Simulation summary

We ran r²SCAN molecular dynamics on the recoil ejection of AlF2 from the surface of fluorinated α-Al2O3(0001), with 15.3 bridging F per nm², then modified (O replaced by 2 F: 1.5 per nm²) (single 11.42 eV recoil event, entire AlF2 fragment knocked perpendicularly away from the surface, initially held by 3 Al–F bonds with its Al atom 1.10 Å lower than the highest atom, lateral cell area 1.37 nm², 0 K) and found that its restoring force on AlF2 at 9.11 fs is 4.26 eV/Å, its restoring force on AlF2 at 19.09 fs is 4.33 eV/Å, its restoring force on AlF2 at 30.23 fs is 3.48 eV/Å, its restoring force on AlF2 at 43.05 fs is 2.63 eV/Å, its restoring force on AlF2 at 57.64 fs is 1.90 eV/Å and its restoring force on AlF2 at 76.83 fs is 1.12 eV/Å.